Computed values

| crystal | space group | functional | remark | effective mass of electrons [mₑ] |
|---|---|---|---|---|
| LiGaC | F-43m | mTASK | - | 0.27 |
| Lu3AgO6 | P-1 | WC | - | 1.20 |
| NaGeNO | Pmmn | PBEsol | - | 0.23 |
| In3AlSbAs3 | Amm2, No. 38 | HSE06 | - | 0.04 |
| TlClBr2 | P1, No. 1 | r2SCAN+D3(BJ) | - | 0.44 |
| PbSi6C7 | R3m | TASK | - | 0.37 |
| RbScSe2 | R-3m | LDA (VWN) | - | 0.65 |
| Sr4H5F3 | P-43m, No. 215 | PBEsol | - | 1.10 |
| TiPtO4 | I4_1md, No. 109 | r2SCAN | - | 0.96 |
| InGa2B2As5 | Imm2 | r2SCAN+D3(BJ)-ATM | - | 0.22 |
| Ti3Si4C7 | R3m | r2SCAN+D3(BJ) | doubtful | 0.79 |
| Be2SnSiP4 | I-4, No. 82 | PBEsol | - | 0.32 |
| Mg3ZnSe2Te2 | Amm2 | r2SCAN+rVV10 | - | 0.19 |
| Sr2ZrPdO6 | Fm-3m, No. 225 | r2SCAN | doubtful | 0.39 |
| Sb4Se3 | Pnma, No. 62 | r2SCAN+D3(BJ) | - | 0.51 |
| K4H2ClBr | P2/m, No. 10 | WC | - | 0.48 |
| KBeSb | P-6m2, No. 187 | PBEsol | - | 0.43 |
| Ag2ZnSiSe4 | I-4 | r2SCAN | - | 0.14 |
| MgZn2Se3 | P3m1, No. 156 | r2SCAN | - | 0.15 |
| SnPt2S6 | C2/m | r2SCAN+D3(BJ) | - | 0.62 |
| Nb2S5 | Fdd2 | PBEsol | doubtful | 1.94 |
| SrCd2PbTeSe3 | Pm, No. 6 | PBEsol | - | 0.30 |
| CaPbCdO2Cl2 | Cm | SCAN+rVV10 | - | 0.87 |
| RbK3AuICl2 | Pm, No. 6 | SOGGA | - | 0.59 |